We ran r²SCAN ΔSCF on r²SCAN+rVV10 geometries on a surface W atom (bonded to 10 W, and to Cl of the adsorbate; level with the adsorbate-free surface's top heavy atom; one of 2 alike) beside reacted HCl (split into Cl (on W) and H (on W)) on pristine tungsten (110) substrate (coverage 0.88 per nm²) (remark: its lab check passed, but had no case like this; other products may be lower) and found that its E_B(W 4f7/2) (E_F = 0, calibrated to one experimental line) is 31.23 eV, its W 4f7/2 binding energy shift relative to the substrate peak is -0.16 eV, its W 4f7/2 core-level shift excluding final-state screening, relative to the same line of the substrate is 0.00 eV and its final-state contribution to the W 4f7/2 core-level shift relative to the substrate peak is -0.16 eV.